Simulation summary

At the isotropic Eliashberg theory in r²SCAN level, lanthanum monogermanide (space group Cmcm) shows a superconducting temperature by isotropic Eliashberg theory of 0.8 K.